compound, space group, case, theory, remark, result
LiSbSe2, No. 11, "(0 1 0)-oriented surface, film thickness 17.2 Å", HSE06@PBE, "doubtful: the step to a band edge, which was taken from another method's bands, may not hold here", VBM depth below vacuum 5.12 eV
NiTi2, No. 225, "(1 1 1)-oriented surface, film thickness 6.7 Å", DFT-PBEsol, -, avg. NN distance rNN 2.473 Å; distance between the top and bottom atomic planes of the slab 4.849 Å; minimum atomic pair distance r_min 2.470 Å